According to r²SCAN + T-matrix and Boltzmann transport, a boron-on-silicon substitution in 4H-SiC (space group P63mc, #186) (4H, hexagonal silicon site, -1 charge state, defect density 1e20 cm⁻³, electron-phonon scattering neglected, isotropic average) (remark: this method missed its lab check on dopants that give free carriers; the defect's scattering is probably a little low) has a lattice contribution to thermal conductivity at 300 K including boundary scattering with Lb = 20 nm of 28.7 W/(m K), a lattice contribution to thermal conductivity at 300 K including boundary scattering with Lb = 100 nm of 77.3 W/(m K) and a lattice contribution to thermal conductivity at 300 K including boundary scattering with Lb = 1000 nm of 188 W/(m K).